[HSE] Pb3S2I2 in C2/m: length of lattice vector a = 14.02 Å, b-axis lattice constant = 4.293 Å, c-axis length = 8.534 Å, calculated density = 6.161 g/cc, avg. NN distance rNN = 2.905 Å, interaxial angle β in the conventional cell = 99.48 °
[r²SCAN] Zr4BTe4 in C2/m, No. 12, Se-on-Te substitution (4-fold site), sublattice concentration 1/12: length of lattice vector a = 13.58 Å, b-axis lattice constant = 3.814 Å, c-axis length = 9.982 Å, doped-site bond distance d_avg, averaged over the 4 nearest neighbours = 2.838 Å, per-atom volume change ΔV/V0 = -0.833 %